Simulation summary

Formula & Space group & System & Theory & Result \\
\hline
C₁₃H₂₁Cl₂Ir & P1̄ & iridium-193 Mössbauer spectra & r2SCAN+rVV10 & electric quadrupole splitting at the iridium nucleus 4.04 mm/s; iridium electric field gradient (V_zz) 23.5 ×10²¹ V/m²; EFG asymmetry parameter η at the Ir site 0.85 \\
Pd6Au2BP & R-3 & 197Au Mössbauer spectrum & DFT (r2SCAN) & electric quadrupole splitting at the gold nucleus -0.62 mm/s; gold electric field gradient (V_zz) -5.80 ×10²¹ V/m²; EFG asymmetry parameter η at the Au site 0.00 \\